{"compound": "CsTaF₆ (cesium hexafluorotantalate)", "space_group": "R-3m, No. 166", "method": "OFR2", "remark": "doubtful: it includes the strain energy of another functional's geometry", "E_form [eV atom⁻¹]": -3.21}
{"compound": "In7Pb5", "space_group": "Pmm2", "system": "+1.5% biaxial strain in the (001) plane", "method": "HISS", "D(E) averaged from about 0.4 eV below to about 0.4 eV above EF [states/eV per atom]": 0.414, "average in-plane stress (tensile positive) [GPa]": 0.560}